First-principles data

According to r2SCAN, a random alloy of Sr0.25Ba0.75NbO3 (Pm-3m) has an enthalpy of mixing of 0.7 meV/atom, an Ω (regular solution model) of 0.019 eV per shared site, a crystal density of 6.48 g/cc and an excess volume relative to Vegard's law of 0.0 %.
At the r2SCAN level, a random mixed crystal of V0.5Mg0.5B2 (P6/mmm) shows an enthalpy of mixing of 21.9 meV/atom, an Ω (regular solution model) of 0.263 eV per shared site, a crystal density of 3.87 g/cc and an excess volume relative to Vegard's law of -1.8 %.
At the r2SCAN level, a random alloy of Ti0.75Zr0.25O2 (Pbca) shows an enthalpy of mixing of 18.3 meV/atom, an Ω (regular solution model) of 0.293 eV per shared site, a crystal density of 4.41 g/cc and an excess volume relative to Vegard's law of 0.3 %.
According to r2SCAN+rVV10, a random alloy of Hg0.633Ti0.367Se (P1) (remark: The cell didn't keep the structure that is given, since its atoms moved up to 3.6 Å from their sites and it was strained by 6%, so its values are those of a distorted form) has an enthalpy of mixing of -111.9 meV/atom, an Ω (regular solution model) of -0.964 eV per shared site, a net spin magnetic moment per atom of 0.07 μ_B/atom, a crystal density of 7.06 g/cc and an excess volume relative to Vegard's law of -4.4 %.
At the r2SCAN level, a random alloy of CuGaS1.5Se0.5 (I-42d) shows an enthalpy of mixing of 5.8 meV/atom, an Ω (regular solution model) of 0.062 eV per shared site, a crystal density of 4.74 g/cc and an excess volume relative to Vegard's law of -0.1 %.
At the r2SCAN+rVV10 level, a random mixed crystal of Zn0.25Cd0.75Te (P63mc) shows an enthalpy of mixing of 6.9 meV/atom, an Ω (regular solution model) of 0.074 eV per shared site, a crystal density of 5.77 g/cc and an excess volume relative to Vegard's law of -0.2 %.
According to r2SCAN+rVV10, a random mixed crystal of ZnSnSb1.792As0.208 (I-42d) has an enthalpy of mixing of 6.3 meV/atom, an Ω (regular solution model) of 0.134 eV per shared site, a crystal density of 5.71 g/cc and an excess volume relative to Vegard's law of 0.0 %.
According to r2SCAN, a random mixed crystal of BaTi0.619Sn0.381O3 (Pm-3m) has an enthalpy of mixing of -4.1 meV/atom, an Ω (regular solution model) of -0.087 eV per shared site, a crystal density of 6.46 g/cc and an excess volume relative to Vegard's law of 0.9 %.